First-principles data

compound  space group  system  functional  remark  result
In$_{2}$Rh  #123  -  PBEsol+DMFT  -  highest long-lived on-site d-electron moment in the paramagnetic (PM) phase 0.049 μ_B; highest instantaneous on-site magnetic moment of the d electrons 1.140 μ_B; quasiparticle mass enhancement factor m*/m$_{b}$ 1.065
WTiS$_{2}$Se$_{2}$  #8  -  PBEsol+DMFT  -  highest long-lived on-site d-electron moment in the paramagnetic (PM) phase 0.110 μ_B; highest instantaneous on-site magnetic moment of the d electrons 1.520 μ_B; quasiparticle mass enhancement factor m*/m$_{b}$ 1.041
rhombohedral perovskite CuLaO$_{3}$  -  -  PBEsol+DMFT  -  highest long-lived on-site d-electron moment in the paramagnetic (PM) phase 0.111 μ_B; highest instantaneous on-site magnetic moment of the d electrons 0.941 μ_B; quasiparticle mass enhancement factor m*/m$_{b}$ 1.322
Ti$_{2}$Hf$_{2}$CN  #65  -  PBEsol+DMFT  -  highest long-lived on-site d-electron moment in the paramagnetic (PM) phase 0.085 μ_B; highest instantaneous on-site magnetic moment of the d electrons 1.563 μ_B; quasiparticle mass enhancement factor m*/m$_{b}$ 1.123
molybdenum (Mo)  #229  -  PBEsol+DMFT  -  highest long-lived on-site d-electron moment in the paramagnetic (PM) phase 0.000 μ_B; highest instantaneous on-site magnetic moment of the d electrons 1.748 μ_B; quasiparticle mass enhancement factor m*/m$_{b}$ 1.098
BaSrTi₂N₄  I4̄  -  PBEsol+DMFT  -  highest long-lived on-site d-electron moment in the paramagnetic (PM) phase 0.029 μ_B; highest instantaneous on-site magnetic moment of the d electrons 1.377 μ_B
Pt$_{2}$PdSb$_{2}$  #166  +1% uniaxial strain along [1-100]  PBEsol+DMFT  -  highest long-lived on-site d-electron moment in the paramagnetic (PM) phase 0.000 μ_B; highest instantaneous on-site magnetic moment of the d electrons 0.710 μ_B; quasiparticle mass enhancement factor m*/m$_{b}$ 1.006
AlNiMo  #187  -  PBEsol+DMFT  -  highest long-lived on-site d-electron moment in the paramagnetic (PM) phase 0.272 μ_B; highest instantaneous on-site magnetic moment of the d electrons 1.802 μ_B; quasiparticle mass enhancement factor m*/m$_{b}$ 1.323
WMnBaO$_{6}$  #149  +2% uniaxial strain along [11-20]  PBEsol+DMFT  -  highest long-lived on-site d-electron moment in the paramagnetic (PM) phase 2.957 μ_B; highest instantaneous on-site magnetic moment of the d electrons 3.159 μ_B
PbRuTeO6  P312  -1% biaxial strain in the (0001) plane  PBEsol+DMFT  -  highest long-lived on-site d-electron moment in the paramagnetic (PM) phase 1.681 μ_B; highest instantaneous on-site magnetic moment of the d electrons 2.050 μ_B
CoKS$_{2}$  #160  -  PBEsol+DMFT  -  highest long-lived on-site d-electron moment in the paramagnetic (PM) phase 0.028 μ_B; highest instantaneous on-site magnetic moment of the d electrons 1.268 μ_B
SnTiGe₂Te₂  P4mm  +2.4% strain applied along the [001] axis  PBEsol+DMFT  -  highest long-lived on-site d-electron moment in the paramagnetic (PM) phase 0.115 μ_B; highest instantaneous on-site magnetic moment of the d electrons 1.624 μ_B; quasiparticle mass enhancement factor m*/m$_{b}$ 1.071
MnTaBa$_{2}$O$_{6}$  #225  -  PBEsol+DMFT  not the ground state  highest long-lived on-site d-electron moment in the paramagnetic (PM) phase 3.890 μ_B; highest instantaneous on-site magnetic moment of the d electrons 3.968 μ_B
Mo$_{2}$P$_{3}$  #187  -  PBEsol+DMFT  -  highest long-lived on-site d-electron moment in the paramagnetic (PM) phase 0.084 μ_B; highest instantaneous on-site magnetic moment of the d electrons 1.728 μ_B; quasiparticle mass enhancement factor m*/m$_{b}$ 1.082
Cu$_{3}$Mg$_{2}$S$_{4}$Te  #160  -3% uniaxial strain along [0001]  PBEsol+DMFT  -  highest long-lived on-site d-electron moment in the paramagnetic (PM) phase 0.042 μ_B; highest instantaneous on-site magnetic moment of the d electrons 0.538 μ_B; quasiparticle mass enhancement factor m*/m$_{b}$ 1.030
TiHfCN  #160  on the lattice of VTiCN  PBEsol+DMFT  -  highest long-lived on-site d-electron moment in the paramagnetic (PM) phase 0.007 μ_B; highest instantaneous on-site magnetic moment of the d electrons 1.485 μ_B; quasiparticle mass enhancement factor m*/m$_{b}$ 1.057
Ti2MoPd3Ge3  Amm2  -  PBEsol+DMFT  -  highest long-lived on-site d-electron moment in the paramagnetic (PM) phase 0.298 μ_B; highest instantaneous on-site magnetic moment of the d electrons 1.843 μ_B; quasiparticle mass enhancement factor m*/m$_{b}$ 1.249
In$_{2}$CdNi$_{9}$  #164  on the lattice of Pt9CdIn2  PBEsol+DMFT  -  highest long-lived on-site d-electron moment in the paramagnetic (PM) phase 0.494 μ_B; highest instantaneous on-site magnetic moment of the d electrons 1.027 μ_B; quasiparticle mass enhancement factor m*/m$_{b}$ 3.310
LaRu2SiAs  I4mm  -  PBEsol+DMFT  -  highest long-lived on-site d-electron moment in the paramagnetic (PM) phase 0.034 μ_B; highest instantaneous on-site magnetic moment of the d electrons 1.449 μ_B; quasiparticle mass enhancement factor m*/m$_{b}$ 1.078
V$_{3}$HfC$_{2}$N$_{2}$  #156  on the lattice of HfTa3C2N2  PBEsol+DMFT  -  highest long-lived on-site d-electron moment in the paramagnetic (PM) phase 0.692 μ_B; highest instantaneous on-site magnetic moment of the d electrons 1.906 μ_B; quasiparticle mass enhancement factor m*/m$_{b}$ 1.728
VZnF$_{6}$  #166  -  PBEsol+DMFT  -  highest long-lived on-site d-electron moment in the paramagnetic (PM) phase 1.020 μ_B; highest instantaneous on-site magnetic moment of the d electrons 1.421 μ_B
W$_{2}$TaNbSi$_{2}$  #42  on the lattice of HfTaW2Si2  PBEsol+DMFT  -  highest long-lived on-site d-electron moment in the paramagnetic (PM) phase 0.091 μ_B; highest instantaneous on-site magnetic moment of the d electrons 1.722 μ_B; quasiparticle mass enhancement factor m*/m$_{b}$ 1.026
hcp Ru  P63/mmc  -2% uniaxial strain along [1-100]  PBEsol+DMFT  -  highest long-lived on-site d-electron moment in the paramagnetic (PM) phase 0.067 μ_B; highest instantaneous on-site magnetic moment of the d electrons 1.580 μ_B; quasiparticle mass enhancement factor m*/m$_{b}$ 1.178
PdNiReSe$_{6}$  #149  -  PBEsol+DMFT  -  highest long-lived on-site d-electron moment in the paramagnetic (PM) phase 0.140 μ_B; highest instantaneous on-site magnetic moment of the d electrons 1.085 μ_B; quasiparticle mass enhancement factor m*/m$_{b}$ 1.062
NiCo$_{2}$FeB$_{2}$  #42  -  PBEsol+DMFT  -  highest long-lived on-site d-electron moment in the paramagnetic (PM) phase 1.396 μ_B; highest instantaneous on-site magnetic moment of the d electrons 2.122 μ_B; quasiparticle mass enhancement factor m*/m$_{b}$ 2.251
SnTiS$_{2}$Se$_{2}$  #6  at 6 GPa  PBEsol+DMFT  -  highest long-lived on-site d-electron moment in the paramagnetic (PM) phase 0.026 μ_B; highest instantaneous on-site magnetic moment of the d electrons 1.452 μ_B; quasiparticle mass enhancement factor m*/m$_{b}$ 1.031
Ni$_{5}$Ir  #65  -  PBEsol+DMFT  -  highest long-lived on-site d-electron moment in the paramagnetic (PM) phase 0.231 μ_B; highest instantaneous on-site magnetic moment of the d electrons 1.057 μ_B; quasiparticle mass enhancement factor m*/m$_{b}$ 1.690
XA-type AlCoTi$_{2}$  -  -  PBEsol+DMFT  -  highest long-lived on-site d-electron moment in the paramagnetic (PM) phase 1.178 μ_B; highest instantaneous on-site magnetic moment of the d electrons 1.933 μ_B; quasiparticle mass enhancement factor m*/m$_{b}$ 1.987
HfMnAuRh  F-43m  -  PBEsol+DMFT  -  highest long-lived on-site d-electron moment in the paramagnetic (PM) phase 3.865 μ_B; highest instantaneous on-site magnetic moment of the d electrons 3.962 μ_B
MgCo2Al3  P4/mmm  -  PBEsol+DMFT  -  highest long-lived on-site d-electron moment in the paramagnetic (PM) phase 0.146 μ_B; highest instantaneous on-site magnetic moment of the d electrons 1.318 μ_B; quasiparticle mass enhancement factor m*/m$_{b}$ 1.268
CuCdOS  #129  +1.5% biaxial strain in the (100) plane  PBEsol+DMFT  -  highest long-lived on-site d-electron moment in the paramagnetic (PM) phase 0.717 μ_B; highest instantaneous on-site magnetic moment of the d electrons 0.881 μ_B
V$_{2}$ZrO$_{4}$  #74  on the lattice of TiV2O4  PBEsol+DMFT  -  highest long-lived on-site d-electron moment in the paramagnetic (PM) phase 2.862 μ_B; highest instantaneous on-site magnetic moment of the d electrons 2.957 μ_B